DFT results

Formula  Case  Theory  Remark  Result
amorphous indium zinc oxide with an atomic In:Zn ratio of 1:3  O atom (bonded to 3 In and 1 Zn; 2.93 Å from the defect) at an O vacancy holding one H (charge +1; as H on metal; the missing O was bonded to 2 In and 2 Zn; nearest metals In at 2.1 Å, Zn at 2.2 Å, In at 2.5 Å, Zn at 2.7 Å and Zn at 2.7 Å)  LAK on r2SCAN geometries  such values missed their lab check; a learned potential made the glass  quadrupole coupling C_Q of ¹⁷O 3.60 MHz
low-density a-InGaZnO4 model with ρ = 5.53 g·cm⁻³  O atom (bonded to 1 In and 2 Ga at 1.83 to 2.11 Å), undefected host, quenched structure no. 5  DFT-r2SCAN  such values missed their lab check; a learned potential made the glass  quadrupole coupling C_Q of ¹⁷O 5.74 MHz; field-gradient asymmetry η 0.29
amorphous indium gallium zinc oxide with an atomic ratio of In:Ga:Zn = 10:1:1  O atom (bonded to 3 In; 2.62 Å from the defect) at an O vacancy holding one H (charge +1; as H on metal; the missing O was bonded to 4 In; nearest metals In at 2.1 Å, In at 2.2 Å, In at 2.3 Å, In at 2.6 Å and In at 3.5 Å)  LAK on r2SCAN geometries  such values missed their lab check; a learned potential made the glass  quadrupole coupling C_Q of ¹⁷O 4.62 MHz
amorphous indium gallium zinc oxide with an atomic ratio of In:Ga:Zn = 5:1:3  O atom (bonded to 2 In, 1 Ga and 1 Zn; 3.10 Å from the defect) at an O vacancy (charge +2; the missing O was bonded to 2 In and 2 Zn; nearest metals Zn at 2.3 Å, In at 2.6 Å, Zn at 2.8 Å, In at 2.8 Å and Ga at 3.1 Å)  LAK on r2SCAN geometries  such values missed their lab check; a learned potential made the glass; includes a lasting rearrangement of the glass  quadrupole coupling C_Q of ¹⁷O -3.05 MHz
amorphous In-Ga-Zn oxide (In:Ga:Zn = 3:2:1)  O atom (bonded to 2 In and 1 Zn; 3.34 Å from the defect) at interstitial H (charge -1; as H on metal; nearest metals Zn at 1.8 Å, In at 1.9 Å, Ga at 2.9 Å, Zn at 3.1 Å and In at 3.1 Å)  LAK on r2SCAN geometries  such values missed their lab check; a learned potential made the glass; usually not the lowest form at this charge  quadrupole coupling C_Q of ¹⁷O 4.58 MHz
amorphous indium gallium zinc oxide with an atomic ratio of In:Ga:Zn = 2:1:1  O atom (bonded to 3 Ga; 2.55 Å from the defect) at interstitial H (charge -1; as a hydroxyl; nearest metals In at 2.7 Å, In at 2.8 Å, In at 2.9 Å, Ga at 2.9 Å and Ga at 2.9 Å)  LAK on r2SCAN geometries  such values missed their lab check; a learned potential made the glass; metals trap two of the electrons, and in HSE06 such forms are almost never as stable as charge +1; includes a lasting rearrangement of the glass; the sign means little, as η is near 1  quadrupole coupling C_Q of ¹⁷O 4.25 MHz
amorphous indium gallium zinc oxide with an atomic ratio of In:Ga:Zn = 3:1:2  O atom (bonded to 3 In at 2.03 to 2.14 Å), undefected host, quenched structure no. 6  LAK on r2SCAN geometries  such values missed their lab check; a learned potential made the glass  quadrupole coupling C_Q of ¹⁷O 4.70 MHz
amorphous indium gallium zinc oxide with an atomic ratio of In:Ga:Zn = 1:1:2  O atom (bonded to 2 In, 1 Ga and 1 Zn; 3.20 Å from the defect) at an O vacancy (charge +2; the missing O was bonded to 2 In and 2 Zn; nearest metals Zn at 2.1 Å, In at 2.1 Å, In at 2.5 Å, Zn at 2.7 Å and Zn at 3.3 Å)  HSE06 on r2SCAN geometries  such values missed their lab check; a learned potential made the glass  quadrupole coupling C_Q of ¹⁷O 4.10 MHz
amorphous gallium zinc oxide with an atomic Ga:Zn ratio of 5:1  O atom (bonded to 2 Ga and 1 Zn; 3.14 Å from the defect) at an O vacancy (charge 0; the missing O was bonded to 3 Ga; nearest metals Ga at 1.5 Å, Ga at 1.9 Å, Ga at 2.5 Å, Ga at 3.1 Å and Ga at 3.5 Å)  HSE06 on r2SCAN geometries  such values missed their lab check; a learned potential made the glass  quadrupole coupling C_Q of ¹⁷O 2.16 MHz
amorphous Ga2O3  O atom (bonded to 4 Ga at 2.00 to 2.05 Å), defect-free, quenched sample 4  DFT-r2SCAN  such values missed their lab check; a learned potential made the glass  quadrupole coupling C_Q of ¹⁷O -1.13 MHz; field-gradient asymmetry η 0.68
amorphous In-Ga-Zn oxide (In:Ga:Zn = 1:2:1)  O atom (bonded to 2 Ga and 1 Zn at 1.85 to 2.04 Å), defect-free, quenched sample 4  LAK on r2SCAN geometries  such values missed their lab check; a learned potential made the glass  quadrupole coupling C_Q of ¹⁷O 4.15 MHz
amorphous indium gallium zinc oxide with an atomic ratio of In:Ga:Zn = 4:2:3  O atom (bonded to 1 In and 2 Ga; 2.86 Å from the defect) at interstitial H (charge -1; as H on metal; nearest metals In at 1.9 Å, In at 1.9 Å, Ga at 2.8 Å, Ga at 2.9 Å and In at 3.2 Å)  HSE06 on r2SCAN geometries  such values missed their lab check; a learned potential made the glass; usually not the lowest form at this charge  quadrupole coupling C_Q of ¹⁷O 5.59 MHz
amorphous In-Ga-Zn oxide (In:Ga:Zn = 1:3:2)  O atom (bonded to 2 In, 1 Ga and 1 Zn at 1.85 to 2.32 Å), defect-free, quenched sample 7  HSE06 on r2SCAN geometries  such values missed their lab check; a learned potential made the glass  quadrupole coupling C_Q of ¹⁷O -2.90 MHz
amorphous indium gallium oxide with an atomic In:Ga ratio of 3:1  O atom (bonded to 3 In and 1 Ga; to 2 In and 1 Ga without the defect; 2.71 Å from the defect) at interstitial H (charge -1; as H on metal; nearest metals Ga at 1.5 Å, In at 2.3 Å, In at 2.5 Å, In at 3.3 Å and Ga at 3.4 Å)  DFT-r2SCAN  such values missed their lab check; a learned potential made the glass; usually not the lowest form at this charge; includes a lasting rearrangement of the glass  quadrupole coupling C_Q of ¹⁷O 3.52 MHz; field-gradient asymmetry η 0.42
amorphous indium zinc oxide with an atomic In:Zn ratio of 1:1  O atom (bonded to 2 In and 2 Zn; 3.28 Å from the defect) at an O vacancy (charge +2; the missing O was bonded to 2 In and 2 Zn; nearest metals Zn at 2.3 Å, In at 2.5 Å, In at 2.7 Å, Zn at 3.1 Å and Zn at 3.2 Å)  LAK on r2SCAN geometries  such values missed their lab check; a learned potential made the glass  quadrupole coupling C_Q of ¹⁷O 1.70 MHz